DFT results

With DFT (r2SCAN), we obtain for BaYNiS3 (Cmcm) an electrons per atom (filled shells, Ba 5p) of 6.0, a band centre from the Fermi level (filled shells, Ba 5p) of -13.55 eV, an electrons per atom (filled shells, Y 4d) of 2.0, an electrons per atom (filled shells, Ni 3d) of 8.7, a band centre from the Fermi level (filled shells, Ni 3d) of -1.96 eV and an electrons per atom (filled shells, S 3p) of 5.0.
With DFT (r2SCAN), we obtain for Rb2IrCl2F4 (C2/m) an electrons per atom (filled shells, F 2p) of 5.6 and a band centre from the valence band top (filled shells, F 2p) of -4.33 eV.
With r²SCAN+rVV10, we obtain for Sr2SnS4 (P2_1/c) an electrons per atom (filled shells, Sn 5s) of 1.2, a band centre from the valence band top (filled shells, Sn 5s) of -8.29 eV, an electrons per atom (filled shells, Sn 5p) of 2.1, an electrons per atom (filled shells, S 3p) of 5.0 and a band centre from the valence band top (filled shells, S 3p) of -1.77 eV.
With DFT (r2SCAN), we obtain for TlHgRhF6 (P312) an electrons per atom (filled shells, Rh 4d) of 7.0, a band centre from the valence band top (filled shells, Rh 4d) of -1.89 eV, an electrons per atom (filled shells, F 2p) of 5.6 and a band centre from the valence band top (filled shells, F 2p) of -4.38 eV.
Calculations on Zr10Ga6N (P-31m) with DFT (r2SCAN) yield an electrons per atom (filled shells, Zr 4d) of 2.9, a band centre from the Fermi level (filled shells, Zr 4d) of -1.61 eV, an electrons per atom (filled shells, Ga 4s) of 1.1, a band centre from the Fermi level (filled shells, Ga 4s) of -6.35 eV, an electrons per atom (filled shells, Ga 4p) of 2.4 and a band centre from the Fermi level (filled shells, Ga 4p) of -1.82 eV.
With DFT (r2SCAN), we obtain for Hf6AgAs2 (P-62m) an electrons per atom (filled shells, As 4p) of 3.7 and a band centre from the Fermi level (filled shells, As 4p) of -4.20 eV.
Calculations on Sr3BiRhO6 (R-3c) with DFT (r2SCAN) yield an electrons per atom (filled shells, O 2p) of 5.1 and a band centre from the valence band top (filled shells, O 2p) of -3.33 eV.
Calculations on Cu3(TeO3)2Br2 (C2/m) with r²SCAN+U+rVV10 yield an electrons per atom (filled shells, Br 4p) of 5.6, a band centre from the valence band top (filled shells, Br 4p) of -1.39 eV, an electrons per atom (filled shells, O 2p) of 5.1 and a band centre from the valence band top (filled shells, O 2p) of -3.15 eV.
Calculations on Ca2Rh5ZnSi2 (P4/mbm) with DFT (r2SCAN) yield an electrons per atom (filled shells, Rh 4d) of 8.6, a band centre from the Fermi level (filled shells, Rh 4d) of -2.57 eV, an electrons per atom (filled shells, Zn 3d) of 10, a band centre from the Fermi level (filled shells, Zn 3d) of -6.84 eV, an electrons per atom (filled shells, Si 3p) of 2.8 and a band centre from the Fermi level (filled shells, Si 3p) of -4.22 eV.
With DFT (r2SCAN), we obtain for RhGe2 (I4/mcm) an electrons per atom (filled shells, Rh 4d) of 8.3, a band centre from the Fermi level (filled shells, Rh 4d) of -3.27 eV, an electrons per atom (filled shells, Ge 4s) of 1.5, a band centre from the Fermi level (filled shells, Ge 4s) of -8.67 eV, an electrons per atom (filled shells, Ge 4p) of 2.5 and a band centre from the Fermi level (filled shells, Ge 4p) of -4.15 eV.
Calculations on La6Ge2RuS14 (P3) with DFT (r2SCAN) yield an electrons per atom (filled shells, La 5d) of 1.7, an electrons per atom (filled shells, La 4f) of 0.2, a band centre from the valence band top (filled shells, La 4f) of -2.12 eV, an electrons per atom (filled shells, Ge 4s) of 1.1, a band centre from the valence band top (filled shells, Ge 4s) of -10.76 eV and an electrons per atom (filled shells, Ge 4p) of 2.2.
Calculations on GdGaF6 (R-3) with DFT (r2SCAN) yield an electrons per atom (filled shells, Gd 5d) of 0.9, a band centre from the valence band top (filled shells, Gd 5d) of -2.12 eV, an electrons per atom (filled shells, Gd 4f) of 7.1, a band centre from the valence band top (filled shells, Gd 4f) of -0.67 eV, an electrons per atom (filled shells, Ga 4s) of 0.4 and a band centre from the valence band top (filled shells, Ga 4s) of -5.01 eV.
With DFT (r2SCAN), we obtain for Pd6Cu2Zn (Fmmm) an electrons per atom (filled shells, Pd 4d) of 9.4, a band centre from the Fermi level (filled shells, Pd 4d) of -2.47 eV, an electrons per atom (filled shells, Cu 3d) of 9.8, a band centre from the Fermi level (filled shells, Cu 3d) of -2.12 eV, an electrons per atom (filled shells, Zn 3d) of 10 and a band centre from the Fermi level (filled shells, Zn 3d) of -6.94 eV.
With DFT (r2SCAN), we obtain for Cu2AlGeS4 (I-42m) an electrons per atom (filled shells, S 3p) of 4.7 and a band centre from the Fermi level (filled shells, S 3p) of -4.65 eV.
With DFT (r2SCAN), we obtain for Y6In2BO (Fm-3m) an electrons per atom (filled shells, B 2p) of 2.6, a band centre from the Fermi level (filled shells, B 2p) of -1.52 eV, an electrons per atom (filled shells, O 2p) of 4.9 and a band centre from the Fermi level (filled shells, O 2p) of -5.95 eV.
With r²SCAN+rVV10, we obtain for BaPoS3 (Pnma) an electrons per atom (filled shells, Ba 5p) of 6.0, a band centre from the valence band top (filled shells, Ba 5p) of -12.17 eV, an electrons per atom (filled shells, Po 6p) of 3.0, an electrons per atom (filled shells, S 3p) of 4.9 and a band centre from the valence band top (filled shells, S 3p) of -1.63 eV.
Calculations on Y3NS3 (P2_1/c) with DFT (r2SCAN) yield an electrons per atom (filled shells, Y 4d) of 1.7, a band centre from the valence band top (filled shells, Y 4d) of -2.72 eV, an electrons per atom (filled shells, N 2p) of 4.1, a band centre from the valence band top (filled shells, N 2p) of -1.23 eV, an electrons per atom (filled shells, S 3p) of 4.8 and a band centre from the valence band top (filled shells, S 3p) of -1.79 eV.
Calculations on Hf2NbZn (P4/mmm) with DFT (r2SCAN) yield an electrons per atom (filled shells, Hf 5d) of 3.2, a band centre from the Fermi level (filled shells, Hf 5d) of -1.56 eV, an electrons per atom (filled shells, Nb 4d) of 4.5, a band centre from the Fermi level (filled shells, Nb 4d) of -1.38 eV, an electrons per atom (filled shells, Zn 3d) of 9.9 and a band centre from the Fermi level (filled shells, Zn 3d) of -7.18 eV.
With r²SCAN+U, we obtain for Y2MgMnO6 (P21/c) an electrons per atom (filled shells, Y 4d) of 1.2, a band centre from the valence band top (filled shells, Y 4d) of -2.51 eV, an electrons per atom (filled shells, Mn 3d) of 4.8, a band centre from the valence band top (filled shells, Mn 3d) of -3.48 eV, an electrons per atom (filled shells, O 2p) of 5.0 and a band centre from the valence band top (filled shells, O 2p) of -1.96 eV.
With DFT (r2SCAN), we obtain for Nb2Mn4Al3C3 (C2/c) an electrons per atom (filled shells, C 2p) of 3.3 and a band centre from the Fermi level (filled shells, C 2p) of -4.87 eV.
Calculations on K3CaHP2O8 (C2/m) with DFT (r2SCAN) yield an electrons per atom (filled shells, O 2p) of 5.1 and a band centre from the valence band top (filled shells, O 2p) of -2.31 eV.
With DFT (r2SCAN), we obtain for YTaON2 (Pnma) an electrons per atom (filled shells, Y 4d) of 1.3, a band centre from the valence band top (filled shells, Y 4d) of -3.25 eV, an electrons per atom (filled shells, Ta 5d) of 2.5, a band centre from the valence band top (filled shells, Ta 5d) of -4.10 eV, an electrons per atom (filled shells, O 2p) of 4.9 and a band centre from the valence band top (filled shells, O 2p) of -4.76 eV.
With r²SCAN+rVV10, we obtain for Tl3Cr2PaSe6 (C2/m) an electrons per atom (filled shells, Tl 6s) of 1.8, a band centre from the Fermi level (filled shells, Tl 6s) of -5.79 eV, an electrons per atom (filled shells, Tl 6p) of 1.0, an electrons per atom (filled shells, Cr 3d) of 4.7, a band centre from the Fermi level (filled shells, Cr 3d) of -2.50 eV and an electrons per atom (filled shells, Pa 6d) of 2.7.
With DFT (r2SCAN), we obtain for LaPt3Ge (I4mm) an electrons per atom (filled shells, La 5d) of 2.1, a band centre from the Fermi level (filled shells, La 5d) of -3.20 eV, an electrons per atom (filled shells, La 4f) of 0.2, a band centre from the Fermi level (filled shells, La 4f) of -2.41 eV, an electrons per atom (filled shells, Pt 5d) of 9.0 and a band centre from the Fermi level (filled shells, Pt 5d) of -3.60 eV.